Simulation summary

formula; symmetry; system; method; DFT-RPBE adsorption energy E_ad of molecularly adsorbed N2 [eV]
(001) HfTi4N4 surface; I4/m; -; RPBE; -1.18
(0001) MgTi3Co4 surface; R-3m; -; RPBE; -0.91
(131) Zr5TiN6 surface; C2/m; -; RPBE; -0.28
Ti4NH3; R-3m; (0001) surface; RPBE; -3.42
(100) CaMnC surface; P4_2/nnm; -; RPBE; -1.75
(010) La2Ir5B4 surface; Fmmm; -; RPBE; -1.19
(001) NbMo5 surface; Cmmm; -; RPBE; -1.30
(0001) In2Ti5N3 surface; R-3m; -; RPBE; -1.99
(001) ordered Hf1.5Ti0.5N surface; Amm2; -; RPBE; -1.87
Fe13Ge3; Pm-3m; (100) surface; RPBE; -0.24
(001) Mn11Ge8 surface; Pnma; -; RPBE; -0.24
(100) cubic SrVO3 surface; Pm-3m; -; RPBE; -0.11
(010) FeCo6Al5 surface; Cmmm; -; RPBE; -0.35
(011) o-Fe3B surface; -; -; RPBE; -0.50
(110) B2 LuZn surface; Pm-3m; -; RPBE; -0.44
(100) ScHf3Si4 surface; Pmm2; -; RPBE; -2.16